Calculated properties

hybrid DFT (HSE06) predicts that Li2MnO2 (space group No. 122) has an E_form of -1.8 eV/atom. r²SCAN+U predicts that ZrTi2O5 (space group No. 14) has an E_form of -3.4 eV/atom. DFT (PBEsol) predicts that NaCl-type ThC(100) has a surface energy of 1.0 J m-2. DFT (r2SCAN) gives KNa2Sb(100) (space group No. 59) a surface energy of 0.3 J m-2. DFT (r2SCAN) predicts that Na4RuO5 (space group No. 5) has an E_form of -1.5 eV/atom. r²SCAN+rVV10 predicts that Ti2CO2 (space group No. 31) has a theoretical band gap E_g of 0.0 eV. DFT (r2SCAN) gives LiFe4N4 (space group I4/m) a net magnetization of 0.0 Bohr magnetons per atom. DFT (r2SCAN) predicts that the (11-20) surface of LiBePO4 (space group R3) has a surface energy of 0.9 J m-2. r²SCAN+DMFT at 600 K with a fixed double counting predicts that Ni5Si (space group No. 65) has a DMFT magnetic-ion character of the band-edge states (lesser of the two edge values, 0 if there is no gap or a broad band defines it) of 0.00 %. DFT (r2SCAN) predicts that BaSiN2 (space group No. 64) has a bulk elastic modulus of 103 GPa. DFT (r2SCAN) predicts that Mn3Fe2SiC (space group No. 227) has a bulk elastic modulus of 116 GPa. DFT (r2SCAN) gives Fe8Si(11-20) (space group No. 148) a surface energy of 2.5 J m-2. r²SCAN+rVV10 gives Fe4VSe5 (space group No. 85) a net magnetization of 0.0 Bohr magnetons per atom. r²SCAN+U+rVV10 predicts that BiFe3O6 (space group No. 19) has a ρ of 6.91 g/cm³. DD-RSH-CAM predicts that KCN (space group Cc) has a theoretical band gap E_g of 10.4 eV. r²SCAN+U gives CuMg9O10 (space group No. 12) a max. atomic moment of 0.72 Bohr magnetons, a saturation magnetic polarisation J_s of 0.00 T and an energy advantage of parallel spin alignment over the best alternative arrangement of -1 meV per magnetic atom. As measured, TiC (Fm-3m) has a bulk modulus of 254 GPa. DFT (r2SCAN) predicts that cubic TiC has a bulk elastic modulus of 264 GPa. PBEsol+DMFT at 600 K, paramagnetic gives AlVBO4 (space group No. 62) (double counting: following, bands: pbesol, kelvin: 600) a PM-phase electronic gap within DMFT of 4.0 eV, a maximum persistent local moment μ_loc (one Cartesian component, paramagnetic DMFT) of 2.96 Bohr magnetons and a maximum instantaneous local moment along a single axis (DMFT) of 3.02 Bohr magnetons. DFT (r2SCAN) predicts that Ni2SbTe (space group P-6m2) (remark: the crystal is unstable) has an exothermicity of reaction with solid S of 1.51 eV per S atom. DFT (r2SCAN) gives Sr3Tm2Si5 (space group No. 11) an E_form of -0.6 eV/atom. r²SCAN+DMFT at 600 K with a fixed double counting, paramagnetic predicts that Co2RhZn2 (space group I4/mmm) (double counting: fixed, bands: r2scan, kelvin: 600) has a DMFT spectral gap in the paramagnetic state of 0.0 eV, a maximum persistent local moment μ_loc (one Cartesian component, paramagnetic DMFT) of 0.72 Bohr magnetons and a maximum instantaneous local moment along a single axis (DMFT) of 1.51 Bohr magnetons. DFT (r2SCAN) gives NaAgSiF6 (space group No. 71) an atomic volume of 16 A^3/atom. DFT (r2SCAN) gives Y2TiN2 (space group Cmm2) an atomic volume of 16 A^3/atom. r²SCAN+rVV10 predicts that ScAlP (space group P3m1) has an E_form of -0.7 eV/atom.